Calculated properties

Ba2AgAuPb12 (space group I4/mmm); PET-OMAD-S (machine-learned potential); E_form: -0.16 eV per atom
TaPd9Ga2 (space group P4/mmm), neutral palladium vacancy (V_Pd) (site 4 of 4), supercell of 48 atoms; GGA-PBEsol (remark: doubtful: the cells may differ in a second way, such as a distortion that only some of them made, so their differences needn't come from the stated change); density of electronic states g(E) within roughly 0.4 eV on either side of the Fermi level: 0.435 states/eV per atom
Y2CoZn(110) surface (space group Fm-3m), 12.0 Å thick; HSE; calculated energy band gap: 0.00 eV
Mg5Pd6Sn (space group P2/m), lithium substitutional on palladium (Li_Pd) (next to 7 Mg, 6 Pd and 1 Sn), on 1 of 12 sublattice sites; HISS; density of electronic states g(E) within roughly 0.4 eV on either side of the Fermi level: 0.291 states/eV per atom
MgAg2Cu(100) surface (space group I-4m2), 3.9 Å thick; v2-sregTM; density of electronic states g(E) within roughly 0.2 eV on either side of the Fermi level: 0.395 states/eV per atom
SrCa2MgAu4(10-10) surface (space group R-3m), 5.7 Å thick; r²SCAN; work function: 3.00 eV
Zn2GeSiN4 (space group Pm), neutral zinc vacancy (V_Zn) (4-fold site), supercell of 32 atoms; r²SCAN; calculated largest eigenvalue gap in the neighborhood of the Fermi level: 1.499 eV; calculated energy of the lowest unoccupied state relative to the highest occupied state: 0.079 eV
bismuth oxytelluride (space group I4/mmm); HSE; calculated largest eigenvalue gap in the neighborhood of the Fermi level: 0.296 eV; calculated energy of the lowest unoccupied state relative to the highest occupied state: 0.296 eV
CrAlSe3 (space group Cmc2_1), neutral chromium interstitial (Cr_i), supercell of 30 atoms; DFT-LDA; net spin magnetisation per cell: 24 μB; maximum atom-resolved spin moment: 4.105 μB
Zr4Sn2CN(11-20) surface (space group P-3m1), 5.0 Å thick; DFT-LDA; calculated energy band gap: 0.00 eV
Ba2MgCu3As4 (space group P-4m2), neutral arsenic on the copper site (As_Cu) (4-fold site), 30-atom host supercell, chemical potentials taken from the elemental phases; HSE (remark: doubtful: it includes the strain energy of another functional's geometry); energy of formation: 1.85 eV
Au3In2Bi2 (space group C2/m); GGA-PBEsol; E_form: -0.06 eV per atom
PtPd2Te3Se3 (space group P3m1); r²SCAN; cell volume per atom: 22.8 Å³ per atom
In8N3Sb5 (space group Cm); r²SCAN; density of electronic states g(E) within roughly 0.4 eV on either side of the Fermi level: 0.197 states/eV per atom
TiMo2Al2(100) surface (space group P4/mbm), 13.5 Å thick; GGA-PBEsol; surface energy γ: 2.80 J/m^2
Y2O2BrI (space group P4mm); RS-DDH; calculated largest eigenvalue gap in the neighborhood of the Fermi level: 5.174 eV; calculated energy of the lowest unoccupied state relative to the highest occupied state: 5.174 eV
YSc3As4 (space group Cmmm); SevenNet-l3i5 (machine-learned potential); cell volume per atom: 21.8 Å³ per atom
BaPd2S4 (space group P2_1/m), bismuth substitutional on sulfur (Bi_S) (next to 1 S), on 1 of 16 sublattice sites; vdW-DF2; net spin magnetisation per cell: 1 μB; maximum atom-resolved spin moment: 0.505 μB
L12 TaCo3 (space group Pm-3m), In substituting for Co, 1 in 24; DFT-LDA (remark: doubtful: it includes the strain energy of another functional's geometry); ΔE_sub: 1.53 eV
BaAu2GeSn (space group P4/nmm), neutral barium interstitial (Ba_i), 30-atom host supercell, chemical potentials taken from the elemental phases; r²SCAN; energy of formation: 2.15 eV
Fe3GaSn2 (space group P6/mmm); r2SCAN+rVV10; maximum atom-resolved spin moment: 2.523 μB
Sn5S6 (space group C2/m); HISS; calculated lowest direct bandgap: 1.255 eV
Cu3Nb2O8(010) surface (space group P-1), 14.4 Å thick; r²SCAN (remark: not the ground state); ionization potential: 3.41 eV
NiAu2Sn4 (space group C2/m); HSE; calculated energy band gap: 0.00 eV